First-principles data

Task: estimate the r2SCAN result for I_Te in orthorhombic CdCu2Se2SnTe2 (space group Fmm2) (1 of 8 replaced) (remark: doubtful: the average over energy may be far from the value at the Fermi level itself, and can even change the other way).
Answer: DOS within ~0.4 eV of EF 0.150 states/eV per atom

Task: estimate the LDA result for tetragonal CoNi4Pd (space group P4mm).
Answer: DOS within ~0.4 eV of EF 1.480 states/eV per atom, spin polarization ratio near the Fermi energy -59.30 % and maximum site-projected spin moment 1.730 μ_B

Task: estimate the HSE06 result for neutral V_Mg (next to 1 Ga, 10 Mg and 1 Sn) in hexagonal GaMg14Sn (space group P-6m2) (32 atoms per supercell).
Answer: DOS within ~0.4 eV of EF 0.370 states/eV per atom

Q: What does TM give for hexagonal Al3Ni2PdZr3 (space group P-62m)?
A: The DOS within ~0.4 eV of EF is 0.554 states/eV per atom.

Task: estimate the r2SCAN result for neutral V_Si (site 1 of 2) in trigonal C6Nb3Si2W (space group P3m1) (36 atoms per supercell).
Answer: DOS within ~0.4 eV of EF 0.419 states/eV per atom

Task: estimate the MS1 result for Tl_Al in cubic AlNi4U (space group F-43m) (1 of 4 replaced).
Answer: DOS within ~0.4 eV of EF 1.679 states/eV per atom

Q: What does r2SCAN give for Ni12AlAgCu2 (space group P-1)?
A: The DOS within ~0.4 eV of EF is 0.944 states/eV per atom, the spin polarization ratio near the Fermi energy is -62.42 %, the maximum site-projected spin moment is 0.694 μ_B and the ΔH_mix relative to Ni6AgCu (C2/m) and Ni6AlCu (C2/m) is 3.810 meV per atom.

Task: estimate the LDA result for orthorhombic BaMg (space group Pmma).
Answer: DOS within ~0.4 eV of EF 0.998 states/eV per atom

Q: What does PBEsol give for CmO (space group Fm-3m) (remark: not the ground state; doubtful)?
A: The DOS within ~0.4 eV of EF is 0.543 states/eV per atom and the spin polarization ratio near the Fermi energy is -53.96 %.

Q: What does r2SCAN give for cubic AsTe (space group Fm-3m)?
A: The DOS within ~0.4 eV of EF is 0.497 states/eV per atom.

Q: What does r2SCAN give for orthorhombic CoCrGe (space group Cmcm)?
A: The DOS within ~0.4 eV of EF is 0.566 states/eV per atom, the spin polarization ratio near the Fermi energy is 25.06 % and the maximum site-projected spin moment is 2.948 μ_B.

Task: estimate the HSE12s result for rhombohedral C5Si2Ti2W (space group R3m).
Answer: DOS within ~0.4 eV of EF 0.224 states/eV per atom

Q: What does r2SCAN give for Br substituting for O (site 5 of 5) in BaIrO3 (space group C2/c) (1 in 18)?
A: The DOS within ~0.4 eV of EF is 0.548 states/eV per atom.

Q: What does r2SCAN give for body-centered cubic Au?
A: The DOS within ~0.4 eV of EF is 0.268 states/eV per atom.

Q: What does r2SCAN give for cubic Al4CrMn4Mo4W3 (space group P-43m) (remark: not the ground state; doubtful)?
A: The DOS within ~0.4 eV of EF is 0.601 states/eV per atom, the spin polarization ratio near the Fermi energy is 20.42 %, the shear modulus (VRH average) is 71.69 GPa, the E_VRH is 187.4 GPa, the largest normal-mode wavenumber at the simulation cell's Brillouin-zone center is 333.5 cm-1 and the maximum site-projected spin moment is 3.635 μ_B.

Task: estimate the PBEsol result for tetragonal AuCuO2 (space group I4122).
Answer: DOS within ~0.4 eV of EF 0.474 states/eV per atom

Q: What does HSEsol+SOC give for Na substituting for Zr in HfZrB4 (space group P6/mmm) (1 in 4)?
A: The DOS within ~0.4 eV of EF is 0.117 states/eV per atom.

Task: estimate the HSE06 result for Ni_Pt in fluorite-type PtSn2 (space group Fm-3m) (1 of 8 replaced).
Answer: DOS within ~0.4 eV of EF 0.299 states/eV per atom

Task: estimate the HSE03 result for Pt_Ir in monoclinic Ir2Ni8Zn (space group C2/m) (1 of 6 replaced).
Answer: DOS within ~0.4 eV of EF 0.877 states/eV per atom

Task: estimate the HSE06 result for neutral V_Ba (site 1 of 2) in trigonal Ba3LiO9Ta2 (space group P-3m1) (30 atoms per supercell).
Answer: DOS within ~0.4 eV of EF 0.581 states/eV per atom

Task: estimate the r2SCAN result for neutral V_Cr in tetragonal CrNi2 (space group I4/mmm) (27 atoms per supercell).
Answer: DOS within ~0.4 eV of EF 1.145 states/eV per atom

Q: What does OFR2 give for orthorhombic CdCu2Yb5 (space group Fmmm)?
A: The DOS within ~0.4 eV of EF is 0.575 states/eV per atom.

Task: estimate the PBEsol result for neutral Sb_Ti (13-fold site) in hexagonal Sb2Ti6V (space group P-62m) (27 atoms per supercell).
Answer: DOS within ~0.4 eV of EF 1.031 states/eV per atom

Task: estimate the PBEsol result for tetragonal InSb3Sn2 (space group I4/mmm) (remark: doubtful).
Answer: DOS within ~0.4 eV of EF 0.481 states/eV per atom